Calculated properties

When the decomposition of HF* to F* and H* on the (110) surface of Mo$_3$Si, Si-terminated and precovered with 17.7 F per nm² (supercell area of 1.35 nm²) is calculated with optB88-vdW//rev-vdW-DF2 (remark: the same calculation in rev-vdW-DF2 missed its lab check on clean surfaces' barriers; the barrier may be too high, as the path starts above the reactants' lowest state; the surface itself rearranges; the layer rearranges into a higher form than its reference, and a lower one may exist), the TS energy vs. gas-phase reactant is 1.76 eV and the transition-state energy relative to that on the clean surface, both referenced to the gas phase is 1.67 eV.
We ran RPBE//rev-vdW-DF2 on the reaction Ru(tmm)(CO)3* → Ru(tmm)(CO)2* + CO* on Al-terminated RuAl(100) precovered with 1.9 tmm per nm² (1.61 nm² cell, tmm: trimethylenemethane) and found that its TS energy vs. gas-phase reactant is 0.88 eV.
When RhCl(CO)$_2$* → Rh(CO)$_2$* + Cl* on Rh(211) precovered with 7.5 CO/nm² (supercell area of 1.07 nm²) is calculated with RPBE//rev-vdW-DF2 (remark: any barrier to entering the layer is left out), the TS energy vs. gas-phase reactant is 0.02 eV.
We ran rev-vdW-DF2 on the dissociation of adsorbed (CH$_3$)$_3$CNH$_2$ to adsorbed CH$_3$C(CH$_2$)(CH$_3$)NH$_2$ and H on Ru(0001) with 2.5 preadsorbed acetylacetonate ligands per nm² (1.59 nm² cell, acac: acetylacetonate) (remark: this method missed its lab check on clean surfaces' barriers; any barrier to entering the layer is left out) and found that its TS energy vs. gas-phase reactant is -0.45 eV.